First-principles data

A defect pair of a vacant oxygen site and a vacant hafnium site in polar orthorhombic HfO<sub>2</sub> (Pca2<sub>1</sub>) was studied in HSE06 (remark: the host may rearrange around v_Hf–v_O(+1); the host may rearrange around v_Hf(-1); v_Hf can rearrange into a lower defect), where its pairing energy ((Va<sub>Hf</sub>–Va<sub>O</sub>)<sup>+</sup> from Va<sub>Hf</sub><sup>-</sup> + Va<sub>O</sub><sup>2+</sup>, isolated defects minus complex) equals 1.78 eV. Within r2SCAN with HSE06 band edges, Li on Mg's site in inverse spinel Mg2SnO4 (Imma) (site 4e at 0 0.25 0.64) (remark: further charges may be stable) is found to have a (0/−) charge transition level above the VBM of 1.64 eV and a (0/−) charge transition level below the CBM of 2.84 eV. Within r2SCAN+rVV10 with HSE06 band edges, a substitutional terbium impurity at the lanthanum site in K1 La1 S2 (R-3m) (remark: 4f levels left out) is found to have a (+/0) charge transition level above the VBM of 0.34 eV and a (+/0) charge transition level below the CBM of 3.15 eV. Within r²SCAN, a chemically disordered alloy of Hf<sub>0.75</sub>Zr<sub>0.25</sub>Ge<sub>2</sub> (Cmcm) is found to have a formation energy per atom of -0.52 eV atom⁻¹. Within r²SCAN, BC8 Si(211) (top layer Si, then Si, Si and 2 Si) is found to have a directionally averaged tensile surface stress of 0.5 N/m. Within r²SCAN, Ir2 P2 Sr1(0001) (P3<sub>2</sub>21) (top layer half a layer of Ir, then P, from the bulk band edges) is found to have an ionisation energy of 3.97 eV. Within r²SCAN, a single Cu ↔ Li site swap in Cu1 Li1 O4 V1 (Imma) (charge: 0) is found to have a formation energy of a close antisite pair of 0.24 eV. The (111) surface of Co2MnAl (Fm-3m) (ending in half a plane of Co over Mn) was studied in r²SCAN, where its work function φ equals 4.10 eV.